## Ru(0001) fully covered with fcc-site H, surface Ru atom (bonded to 4 H and 9 Ru; 0.1 Å above the adsorbate-free surface's top heavy atom) beside adsorbed atomic N, coverage = 0.99/nm2
r²SCAN+rVV10 results
remark: at best metastable, as a reacted form is lower; a bond of the surface opens
Ru-H bond length (min): 1.59 Å
largest bonded Ru–H distance: 1.81 Å
length of the shortest ruthenium–ruthenium bond: 2.70 Å
maximum bond distance r_max(Ru–Ru): 2.75 Å